First-principles data

ωB97M-V//ωB97X-D3(BJ) gives the gas-phase dissociation GeH(SiH3)⁺ (rearranged) → GeH⁺ + SiH3 (remark: not checked against measurements) a dissociation energy D_0 of 2.20 eV.

ωB97M-V//ωB97X-D3(BJ) predicts that the gas-phase dissociation Si(iPr)Cl2⁻ → SiCl2⁻ + iPr (remark: not checked against measurements) has a dissociation energy D_0 of 2.87 eV.

ωB97M-V//ωB97X-D3(BJ) predicts that the gas-phase dissociation Et2S2⁺ → CH3CH2SSCH2 + CH3⁺ (parent molecule: diethyl disulfide) (remark: not checked against measurements) has a dissociation energy D_0 of 5.48 eV.

ωB97M-V//ωB97X-D3(BJ) gives the dissociation of MoO(OH)⁻ into Mo(OH) and O⁻ in the gas phase (remark: not checked against measurements; unsure, as CCSD(T) disagrees) a dissociation energy D_0 of 6.10 eV.

ωB97M-V//ωB97X-D3(BJ) predicts that the gas-phase dissociation GaMe2(AsH3)⁻ → GaMe(AsH3)⁻ + CH3 (remark: not checked against measurements) has a dissociation energy D_0 of 2.47 eV.

ωB97M-V//ωB97X-D3(BJ) gives the gas-phase dissociation SiCl(NMe2)⁺ → Si(NMe2)⁺ + Cl (remark: not checked against measurements) a dissociation energy D_0 of 2.20 eV.

ωB97M-V//ωB97X-D3(BJ) predicts that the gas-phase dissociation GeH2(NMe3)⁻ (in loosely held pieces) → GeH2⁻ + NMe3 (remark: not checked against measurements) has a dissociation energy D_0 of 0.19 eV.

ωB97M-V//ωB97X-D3(BJ) predicts that the gas-phase dissociation Sn(tBu)(NMe2)2⁺ → Sn(tBu)(NMe2) + NMe2⁺ (remark: not checked against measurements; a ground state's spin is unsure; the ion is taken intact, though it has a lower isomer) has a dissociation energy D_0 of 4.07 eV.

ωB97M-V//ωB97X-D3(BJ) predicts that the gas-phase dissociation MoCpMe(CO)3⁻ (rearranged) → MoCp(CO)3⁻ + CH3 (remark: not checked against measurements) has a dissociation energy D_0 of 0.37 eV.

ωB97M-V//ωB97X-D3(BJ) predicts that the gas-phase dissociation GaMe2(dmp)⁺ → GaMe2 + dmp⁺ (rearranged) (dmp: 3-dimethylaminopropyl) (remark: not checked against measurements) has a dissociation energy D_0 of 1.45 eV.

ωB97M-V//ωB97X-D3(BJ) gives the dissociation of TiCl3(OCH2CF3)⁻ into TiCl2(OCH2CF3) and Cl⁻ in the gas phase (remark: not checked against measurements) a dissociation energy D_0 of 2.99 eV.

ωB97M-V//ωB97X-D3(BJ) gives the gas-phase dissociation HfCp(OMe)2⁻ → Hf(OMe)2⁻ + Cp (remark: not checked against measurements; more diffuse functions might bind the anion more; the ion is at best metastable) a dissociation energy D_0 of 3.97 eV.

ωB97M-V//ωB97X-D3(BJ) predicts that the gas-phase dissociation MoCp2H⁺ → MoCp2⁺ + H (remark: not checked against measurements) has a dissociation energy D_0 of 2.45 eV.

ωB97M-V//ωB97X-D3(BJ) predicts that the gas-phase dissociation ZrCp(OH)3⁺ → ZrCp(OH)2⁺ + OH (remark: not checked against measurements) has a dissociation energy D_0 of 2.74 eV.

ωB97M-V//ωB97X-D3(BJ) gives SnClI2⁻(g) → SnClI⁻(g) + I(g) (remark: not checked against measurements) a dissociation energy D_0 of 3.01 eV.

ωB97M-V//ωB97X-D3(BJ) predicts that SiFBr3⁻(g) → SiFBr2⁻(g) + Br(g) (remark: not checked against measurements) has a dissociation energy D_0 of 1.90 eV.